{"formula": "V8N", "sg": "P42/mnm", "xc": "PET-OMat-S (machine-learned potential)", "bulk modulus K [GPa]": 192}
{"formula": "rhombohedral GeZrO₃", "sg": "R3m", "xc": "QSGW", "remark": "doubtful: the step to a band edge, which was taken from another method's bands, may not hold here", "calculated bandgap energy [eV]": 6.16}
{"formula": "rhombohedral La₂InTe", "sg": "R3̄m", "xc": "DFT (PBEsol)", "remark": "without LO-TO splitting", "maximum zone-center phonon frequency (no LO-TO splitting) [cm^-1]": 151}
{"formula": "As2Se5", "sg": "C2/m", "xc": "RPA@r²SCAN", "remark": "doubtful: it includes the strain energy of another functional's geometry", "E_f [eV atom⁻¹]": -0.02}
{"formula": "Pt3NiSe8", "sg": "R-3m", "xc": "OFR2", "remark": "doubtful: it includes the strain energy of another functional's geometry", "E_f [eV atom⁻¹]": -0.39}
{"formula": "trigonal BaRuSbO₆", "sg": "P312", "xc": "DFT (r2SCAN)", "maximum local spin moment [μ_B]": 2.048, "median energy of optical transitions [eV]": 6.337}
{"formula": "Cu2Ni3Sn2", "sg": "C2/m", "xc": "DFT (PBEsol)", "volume per atom [Å3/atom]": 15.4}
{"formula": "YGaB2O6", "sg": "R-3", "xc": "DFT (r2SCAN)", "Debye temperature ΘD from the average sound velocity [K]": 646.1}